bare m-HfO2(001) surface, surface Hf atom (bonded to 6 O; 0.8 Å below the adsorbate-free surface's top heavy atom) beside intact adsorbed SiMe2(NMe2)2, coverage 0.95 per nm² / HSE06 ΔSCF on r²SCAN+rVV10 geometries (remark: its lab check passed, but had no case like this; the surface is metastable, as it has a lower form; a bond of the surface opens; less sure for a transition metal in a compound) / core-level Hf 4f7/2 binding-energy shift (relative to the substrate's own line): -0.25 eV